DFT results

CH3OH on the (321) surface of molybdenum by rev-vdW-DF2 (remark: this method missed its lab check) → Ead (negative = bound) -1.04 eV, formation energy (gas-phase references: CH4, H2O, H2) 0.14 eV
gas-phase reaction H2O + Si(NH2)4 → NH3 + Si(OH)(NH2)3, second reactant: a molecular model of an amino group; surface modeled: silicon nitride by ωB97X-D3(BJ) → length of the first reactant's hydrogen–oxygen bond undergoing reaction 0.96 Å, H-O Mayer BO (reacting bond, reactant 1) 1.00, reacting Si-N bond distance in reactant 2 1.72 Å, Mayer bond order of the reacting Si-N bond in the second reactant 1.18, q(Si) (Hirshfeld, second reactant) 0.46 e
dissociation of SnH2(AsH3)⁺ into SnH2 and AsH3⁺ in the gas phase by ωB97M-V//ωB97X-D3(BJ) (remark: not checked against measurements) → dissociation energy at 0 K 2.66 eV
low quartz (SiO2), Mg_Si-As_Si, charge 0, spin 1/2, about C1 symmetry, nucleus: Si with 4 O at 1.61 Å, 1.61 Å from the atom with the most spin by PBEsol on HSE06 geometries (remark: HSE06, which gave the structure, may spread the hole too far; the isotropic part lacks core polarization) → ²⁹Si isotropic hyperfine coupling constant 19.2 MHz, ²⁹Si anisotropic hyperfine parameter b (with A∥ = a + 2b) 0.83 MHz
heavily Sb-doped Si3Ge (P-4m2) with 2.08% substitution on the Ge sublattice (2.5×10²⁰ cm⁻³), ordered alloy, periodic array of neutral dopants, at the undoped r2SCAN lattice, no spin-orbit coupling by TASK on r2SCAN geometries (remark: not checked against measurements) → band velocity renormalization v/v_undoped at the Fermi surface (corrected for Brillouin-zone folding) 1.01, Bloch spectral weight of the unfolded band at the Fermi level EF 97 %, Sb-projected weight of the band at EF 3.0 %, fraction of the band on the replaced host atom prior to doping, at the Fermi surface 0.9 %
fifth transition state in the aqueous cleavage of the Si-N bond of Si(OSiH3)(NH2)2-NHSiH3 (a cluster model of silicon oxynitride) by acid hydrolysis with H3O⁺, 3 further explicit waters, etchant at 1 mol/L, associative path; at this point: 3 H transfers by ωB97M-V/SMD//B3LYP-D4 → Wiberg bond order (WBO) of the silicon–nitrogen bond to the leaving group 0.59, IAO atomic charge at the Si centre 1.75 e, q_IAO(leaving N) -1.13 e
a free-standing (011) film of 8 cation layers cut from polar orthorhombic (Pca21) ZrO2, polar axis c, with 1 × (O added as a peroxide) on each face per 38 Å² cell, faces named by its polarization as cut by r2SCAN+rVV10 (remark: not checked against measurements; the film left that phase as it relaxed, and what it became depends on the search) → out-of-plane distance between metal-ion layers 1 and 2, numbered from the positively poled face 1.157 Å, out-of-plane distance between metal-ion layers 2 and 3, numbered from the positively poled face 2.502 Å, out-of-plane distance between metal-ion layers 3 and 4, numbered from the positively poled face 1.285 Å, out-of-plane distance between metal-ion layers 4 and 5, numbered from the positively poled face 2.403 Å, out-of-plane distance between metal-ion layers 5 and 6, numbered from the positively poled face 1.284 Å, out-of-plane distance between metal-ion layers 6 and 7, numbered from the positively poled face 2.502 Å
elementary step SiCl3I* + * → SiCl3* + I* on C54-TiSi2(111) with Si termination by harmonic transition-state theory on r2SCAN+rVV10//rev-vdW-DF2 (remark: the same calculation in rev-vdW-DF2 missed its lab check on barriers) → log10(kf/s⁻¹) at 200 °C 9.1, log10(kf/s⁻¹) at 300 °C 9.7, log10(kf/s⁻¹) at 400 °C 10.1, log10 of the reverse reaction rate per site in s⁻¹ at unit coverages and 300 °C 0.4, common logarithm of the reaction probability per molecule striking the surface from the gas at 300 °C -3.4
Mn at the Σ9 symmetric tilt GB in fcc Cu with boundary plane (221) and tilt axis [1-10], substituting for Cu, 1.3 solute atoms per nm² by LDA → Mn solute magnetic moment 3.58 μ_B
adlayer of atomic Si on Si-terminated PtSi(011) (axes b < a < c), 1.58 nm² cell by r2SCAN+rVV10//rev-vdW-DF2 (remark: not checked against measurements; lies above a mixture of thinner and denser layers in rev-vdW-DF2) → integral formation energy per adsorbate at 2.5 nm⁻², SiH4(g)/H2(g) references -0.05 eV, integral formation energy per adsorbate at 5.1 nm⁻², SiH4(g)/H2(g) references -0.04 eV
reconstructed clean β-Ga2O3(010) surface after replacement of 5.1 O atoms per nm² with 2 Br each, 1.37 nm² cell by HSE06//r2SCAN+rVV10 (remark: a rebuilt layer, which a real surface needn't reach) → vacuum level shift relative to the unmodified surface, referenced to the electrostatic potential deep in the slab 0.08 eV
amorphous MoO3 with an OH density of 4.1 nm⁻², as a model of native Mo oxide, reaction C3H9OSi* + H2O → C3H10OSi + OH* at a full inhibitor layer of (dimethylamino)trimethylsilane (bound by SiMe3(NMe2) + H* → SiC3H9* + C2H7N; 2.7 per nm²), 1.46 nm² cell by r2SCAN+rVV10 (remark: this method missed its lab check on layers' densities and losses; a higher saddle may lie on the way; one patch of a glass that a learned potential made) → activation energy from the adsorbed state 0.59 eV, TS energy relative to separated reactants 0.15 eV
Si(111), with one H on each top Si atom, then modified (H replaced by Cl: 5.2 per nm²), recoil ejection of SiCl from the surface, kick along the outward normal to the group SiCl as a whole, which has 3 Si-Si bonds to the surface and whose Si lies 2.07 Å below the highest atom, 1.15 nm² cell at 0 K by r²SCAN (remark: Bader's method divides the host's own bonds unreliably) → net atomic charge from Bader analysis of the Si atom about to be kicked 0.50 e, mean Bader charge on the bonded Si neighbors before the kick 0.06 e
Si–O bond cleavage in SiH3–OSiH3 (HSQ cluster model) by H3PO4 in aqueous solution, 3 further explicit waters, etchant at 1 mol/L, direct path with no adduct by LC-ωPBE-D3(BJ)/SMD//B3LYP-D4 (remark: this method missed its lab check; a lower path may exist) → Gibbs energy of activation at 25 °C taken as the largest increase from the reactants or any preceding minimum 59.1 kJ/mol, lg(k/s⁻¹) per bond from Eyring theory at 25 °C and c(etchant) = 1 mol/L 2.4
(2×2)-O_hcp/Ru(0001) at θ_O = 0.25, Cl atom (bonded to 3 Ru of the surface) of adsorbed atomic Cl, coverage 0.99 per nm² by PBEsol ΔSCF on r2SCAN+rVV10 geometries (remark: not checked against measurements) → Cl 2p3/2 XPS chemical shift referenced to Cl bonded to H in the free HCl molecule after addition of the adsorbate-free surface's work function -3.27 eV
the gas-phase dissociation Ni(CO)(PH3)⁺ → Ni(PH3)⁺ + CO by ωB97M-V//ωB97X-D3(BJ) (remark: not checked against measurements; unsure, as CCSD(T) disagrees; the double hybrid and the other functionals disagree) → dissociation energy at 0 K 1.46 eV